Simulation summary

Ta₃Al (space group Pm3̄n), lattice parameters set to W₃Al values; PBEsol; mean nearest-neighbour (NN) spacing: 2.550 Å; avg. NN distance at the Ta site (14 neighbors): 2.879 Å
Li₂TaNbO₆ (space group P4/m); MACE-MPA-0 (machine-learned potential); volume per atom: 11.7 Å^3/atom